Simulation summary

InGaZnO4 (amorphous, quench rate = 270 K/ps), Ga atom (bonded to 4 O at 1.80 to 1.90 Å) (the lower in coupling of 2 such), non-defective cell, melt-quench realization 7 by DFT-r2SCAN (remark: such values missed their lab check; a learned potential made the glass) -> NQCC C_Q for Ga-71 -16.9 MHz, EFG asymmetry parameter η 0.11
α-cristobalite SiO2(101) with 4.9 single silanols per nm², band of the Si-O stretch of OH bonded to Si (mixed with the motion of the slab's own bonds; the higher in wavenumber of 2 such; one mode per cell) at the reacting site after the step O-H* + Mo(NtBu)2(NMe2)2 → O-Mo(NtBu)2(NMe2)* + HNMe2, 1.6 nm² cell by r2SCAN+rVV10 (remark: such values missed their lab check in r2SCAN+rVV10; the product may have lower forms) -> vibrational frequency in the harmonic approximation 952 cm^-1, ω_harm (D in place of H) 950 cm^-1